At the DFT (PBEsol) level, RhCu2 (#164) shows a formation energy of 0.04 eV/atom.
According to PBE+D3(BJ), AlGa3P3As (#8) (remark: doubtful: it includes the strain energy of another functional's geometry) has a formation energy of -0.41 eV/atom.
At the DFT (PBE) level, Cr2AlSbSe6 (#146) (remark: doubtful: it includes the strain energy of another functional's geometry) shows a formation energy of -0.54 eV/atom.
At the PET-OMAD-S (machine-learned potential) level, a freestanding sheet of GeBiSbTe4 shows a formation energy of -0.12 eV/atom.
At the DFT (r2SCAN) level, Bi2Te3 (#166) (remark: doubtful: it includes the strain energy of another functional's geometry) shows a formation energy of -0.25 eV/atom. In experiments on it, the formation enthalpy is -77.4 kJ/mol, or -0.16 eV/atom (298 K).
According to PET-OMAD-S (machine-learned potential), Mo2PtAg (Pmm2) has a formation energy of 0.11 eV/atom.
At the DFT (PBEsol) level, VSi (#225) shows a formation energy of -0.04 eV/atom.
According to DFT (PBEsol), K4ScTaCl12 (#166) has a formation energy of -1.88 eV/atom.
At the DFT (PBEsol) level, Ru2Ni (#12) shows a formation energy of 0.09 eV/atom.
At the DFT (r2SCAN) level, Al2SnO5 (#63) (remark: doubtful: it includes the strain energy of another functional's geometry) shows a formation energy of -2.74 eV/atom.
According to DFT (LDA), HfPtS4 (#10) (remark: doubtful: it includes the strain energy of another functional's geometry) has a formation energy of -1.02 eV/atom.
According to DFT (PBE), Heusler YCu2In (#225) has a formation energy of -0.33 eV/atom.
According to DFT (LDA), Ag5InAsO6 (#149) has a formation energy of -0.85 eV/atom.
According to DFT (PBE), HgZn3Te4 (#8) has a formation energy of -0.28 eV/atom.
At the DFT (r2SCAN) level, In6Se7 (#11) shows a formation energy of -0.64 eV/atom.
According to PET-OMat-S (machine-learned potential), SmLaRh2Pt2 (#44) has a formation energy of -0.90 eV/atom.
According to SevenNet-l3i5 (machine-learned potential), Ti2PtNiSi2 (#31) has a formation energy of -0.94 eV/atom.
At the vdW-DF-cx level, Cd5Zn3SSe7 (#160) shows a formation energy of -0.58 eV/atom.
At the SCAN level, RuIrO4 (#14) (remark: doubtful: it includes the strain energy of another functional's geometry) shows a formation energy of -1.02 eV/atom.
According to DFT (LDA), Zn4SSeTe2 (P3m1) (remark: doubtful: it includes the strain energy of another functional's geometry) has a formation energy of -0.52 eV/atom.
At the DFT (PBEsol) level, TiPN3 (#38) shows a formation energy of -0.95 eV/atom.
According to RPBE, ZrTiSe4 (#11) (remark: doubtful: it includes the strain energy of another functional's geometry) has a formation energy of -1.00 eV/atom.
According to DFT (PBEsol), Mg2CdZn3O6 (#8) has a formation energy of -1.77 eV/atom.
According to r²SCAN+D3(BJ), CaPbF4 (#129) has a formation energy of -3.25 eV/atom.
At the DFT (PBEsol) level, 4H-ZnS shows a formation energy of -0.81 eV/atom. In experiments on ZnS (sphalerite, F-43m), the formation enthalpy is -202.9 kJ/mol (298 K).
According to SevenNet-0 (machine-learned potential), PbAl2ZrO6 (P4/mmm) has a formation energy of -2.52 eV/atom.
At the MACE-MPA-0 (machine-learned potential) level, C40 TaSi2 (#181) shows a formation energy of -0.49 eV/atom. In the lab, it shows a formation enthalpy of -116 kJ/mol (298 K).
According to DFT (PBE), beta-quartz GeO2 (P6222) has a formation energy of -1.56 eV/atom. Experimentally, GeO2 (hexagonal, P3121) has a formation enthalpy of -551 kJ/mol, or -1.904 eV/atom (298 K).
According to DFT (PBEsol), a sheet of As2Te3 (remark: doubtful: it includes the strain energy of another functional's geometry) has a formation energy of 0.05 eV/atom.
At the DFT (PBEsol) level, Li4AsCl (R-3m) shows a formation energy of -0.96 eV/atom.
According to DFT (PBEsol), In3AlO6 (#8) (remark: doubtful: it includes the strain energy of another functional's geometry) has a formation energy of -1.87 eV/atom.
At the rev-vdW-DF2 level, AlB2Sb3 (Cmcm) shows a formation energy of 0.79 eV/atom.